First-principles data

[SevenNet-l3i5 (machine-learned potential)] Sr₂TiNbO₆ in #87: formation energy per atom = -2.96 eV per atom
[PBEsol0] Rb5Ca2As3 in I4/mmm: calculated E_g = 1.02 eV
[DFT (PBE)] HfSnSSe₃ in #156, neutral missing Se atom (site 3 of 3), 24-atom supercell, referenced to the pure elements (remark: doubtful: it includes the strain energy of another functional's geometry): formation energy E_f = 3.45 eV
[PBE+D3(BJ)] SnGeSe4 in P2/m, sheet, 3 layers: cleavage energy E_cl = 0.39 J/m²
[PET-OMat-S (machine-learned potential)] TiNiSi₂ in #31, (100) surface, film thickness 3.8 Å: γ_surf = 1.43 J/m²
[DFT (PBE)] Sn₃Ge₃SeS₂Te₃ in #8, (010) surface, film thickness 6.2 Å: calculated E_g = 0.47 eV
[DFT (PBE)] Sc₂VN₃ in #164: average DOS within approximately ±0.2 eV of the Fermi level = 0.268 states/eV per atom
[DFT (PBE)] BaAl₄ in #139, (100) surface, film thickness 6.8 Å: average DOS within approximately ±0.2 eV of the Fermi level = 0.647 states/eV per atom
[DFT (PBEsol)] aluminum nitride (AlN) in #225, N-site C, on 1 of 16 sublattice sites: ΔE_sub = 4.63 eV
[DFT (PBEsol)] AgCuIn4 in I422, Li substituting for Cu, 1 in 4: lattice parameter a = 6.763 Å, cell length c = 5.426 Å, mean dopant-site bond length (CN = 10) = 2.889 Å, relative change in volume per atom = 1.069 %
[revPBE] MnCoPdNi in #25, (110) surface, film thickness 4.2 Å: magnetization M = 1.69 Bohr magnetons per atom
[DFT (r2SCAN)] CaNi₂P₂ in #139, (100) surface, film thickness 3.9 Å: average DOS within approximately ±0.2 eV of the Fermi level = 0.261 states/eV per atom
[DFT (r2SCAN)] InGaAl₂Sb₄ in #8, Sb-site Te (next to 3 Al and 1 In), doped with 6.25% tellurium: lattice parameter a = 14.79 Å, cell parameter along the b axis = 4.427 Å, cell length c = 7.693 Å, mean dopant-site bond length (CN = 4) = 2.838 Å, relative change in volume per atom = 1.066 %
[DFT (r2SCAN)] GaAl₂As₃ in #44 (remark: doubtful: it includes the strain energy of another functional's geometry): formation energy per atom = -0.57 eV per atom
[r2SCAN+D3(BJ)] Sn₂PtSSe₅ in #8, 2D form, 1 monolayer (remark: doubtful): electron effective mass m* = 0.66 m₀
[DFT (PBEsol)] ordered PtGe₀.₅Si₀.₅ in #6: lattice parameter a = 5.684 Å, cell parameter along the b axis = 3.635 Å, cell length c = 12.04 Å, ρ_calc = 13.11 g/cm^3, avg. NN distance r_NN = 2.449 Å, β (conventional cell) = 90.19 deg